DFT results

[r²SCAN+U] Cu3Ni(OH)6Cl2 [R-3m]: heat capacity per unit mass at constant volume and 298 K = 0.656 kJ/(kg K)
[r²SCAN] Mn2GeS4 [Pnma], at 600 K: cutoff frequency for 50% of the phonon heat transport in 100 nm grains = 49 cm^-1, cutoff frequency for 90% of the phonon heat transport in 100 nm grains = 114 cm^-1
[r²SCAN with spin–orbit coupling] Mg6 S5 Se1 [#12], conduction electrons: peak thermoelectric power factor per relaxation time at 300 K = 7.6 ×10¹⁰ W/(m K² s), peak thermoelectric power factor per relaxation time at 600 K = 21 ×10¹⁰ W/(m K² s), peak thermoelectric power factor per relaxation time at 900 K = 39 ×10¹⁰ W/(m K² s)
[r²SCAN] stannite Cu2ZnSiSe4: Cu RMS displacement per axis at 298 K = 0.126 angstrom, Zn RMS displacement per axis at 298 K = 0.114 angstrom, Si RMS displacement per axis at 298 K = 0.088 angstrom, Se RMS displacement per axis at 298 K = 0.095 angstrom